First-principles data

| Compound | System | Theory | Remark | Result |
|---|---|---|---|---|
| a-SiO2 (4.1 OH/nm²) | HfCl4 adsorbed on a full inhibitor layer of 1,2,4-triazole (bound by triazole + OH* → C2H2N3* + H2O; 3.4 per nm²), less one molecule per cell,, 1.45 nm² periodic slab model | transition-state theory on r2SCAN+rVV10 | not checked against measurements; one patch of a glass that a learned potential made; the slab has a lower form; with estimated vibrations | Arrhenius activation energy of molecular desorption (250 °C) 1.67 eV; log10 of the prefactor of molecular desorption in s⁻¹ (250 °C) 18.6; log10 of the rate constant of molecular desorption in s⁻¹ (150 °C) -1.2; log10 of the rate constant of molecular desorption in s⁻¹ (250 °C) 2.6; log10 of the rate constant of molecular desorption in s⁻¹ (350 °C) 5.1 |
| a-HfO2 (6.7 OH/nm²) | tetrakis(tert-butoxo)hafnium adsorbed on a full inhibitor layer of acetic acid (bound by AcOH + OH* → C2H3O2* + H2O; 6.7 per nm²), less one molecule per cell,, 1.19 nm² periodic slab model | transition-state theory on ωB97M-V//r2SCAN+rVV10 | not checked against measurements; crowded by its periodic images; one patch of a glass that a learned potential made; with estimated vibrations | Arrhenius activation energy of molecular desorption (250 °C) 1.29 eV; log10 of the rate constant of molecular desorption in s⁻¹ (150 °C) 6.8; log10 of the rate constant of molecular desorption in s⁻¹ (250 °C) 9.8; log10 of the rate constant of molecular desorption in s⁻¹ (350 °C) 11.8 |
| β-Si3N4(0001) with mixed OH/NH termination (6.0 and 6.0 groups per nm², respectively) | bis(dimethylamino)dimethylsilane adsorbed, 1.50 nm² periodic slab model | transition-state theory on r2SCAN+rVV10 | not checked against measurements; the slab has a lower form | Arrhenius activation energy of molecular desorption (250 °C) 0.91 eV; log10 of the prefactor of molecular desorption in s⁻¹ (250 °C) 18.2; log10 of the rate constant of molecular desorption in s⁻¹ (150 °C) 7.4; log10 of the rate constant of molecular desorption in s⁻¹ (250 °C) 9.5; log10 of the rate constant of molecular desorption in s⁻¹ (350 °C) 10.9; log10 of the rate constant of molecular desorption in s⁻¹ (450 °C) 11.8 |
| bare Ru(0001) | (cyclopentadienyl)tris(dimethylamido)hafnium adsorbed on a full inhibitor layer of N,N-dimethylaniline (bound by PhNMe2 → C8H10N* + ½ H2; 1.9 per nm²), less one molecule per cell,, 1.57 nm² cell | transition-state theory on rev-vdW-DF2//r2SCAN+rVV10 | not checked against measurements; with estimated vibrations | Arrhenius activation energy of molecular desorption (250 °C) 1.01 eV; log10 of the rate constant of molecular desorption in s⁻¹ (150 °C) 7.0; log10 of the rate constant of molecular desorption in s⁻¹ (250 °C) 9.4; log10 of the rate constant of molecular desorption in s⁻¹ (350 °C) 10.9 |
| a-Al2O3 (7.2 OH/nm²) | WOCl4 adsorbed, 1.11 nm² periodic slab model | transition-state theory on r2SCAN+rVV10 | not checked against measurements; includes a surface proton's move; one patch of a glass that a learned potential made; the slab has a lower form | Arrhenius activation energy of molecular desorption (250 °C) 1.64 eV; log10 of the prefactor of molecular desorption in s⁻¹ (250 °C) 18.0; log10 of the rate constant of molecular desorption in s⁻¹ (150 °C) -1.5; log10 of the rate constant of molecular desorption in s⁻¹ (250 °C) 2.3; log10 of the rate constant of molecular desorption in s⁻¹ (350 °C) 4.8; log10 of the rate constant of molecular desorption in s⁻¹ (450 °C) 6.6 |
| bare tungsten(110) | 1,2-ethanedithiol adsorbed, 1.13 nm² periodic slab model | transition-state theory on rev-vdW-DF2//r2SCAN+rVV10 | this method missed its lab check on desorption | Arrhenius activation energy of molecular desorption (250 °C) 2.64 eV; log10 of the rate constant of molecular desorption in s⁻¹ (150 °C) -12.0; log10 of the rate constant of molecular desorption in s⁻¹ (250 °C) -6.0; log10 of the rate constant of molecular desorption in s⁻¹ (350 °C) -1.9; log10 of the rate constant of molecular desorption in s⁻¹ (450 °C) 1.0 |
| bare TiN(100) | hexafluoroacetylacetone (enol) adsorbed, 1.16 nm² cell | transition-state theory on optB88-vdW//r2SCAN+rVV10 | not checked against measurements | Arrhenius activation energy of molecular desorption (250 °C) 2.97 eV; log10 of the rate constant of molecular desorption in s⁻¹ (150 °C) -16.1; log10 of the rate constant of molecular desorption in s⁻¹ (250 °C) -9.3; log10 of the rate constant of molecular desorption in s⁻¹ (350 °C) -4.7; log10 of the rate constant of molecular desorption in s⁻¹ (450 °C) -1.4 |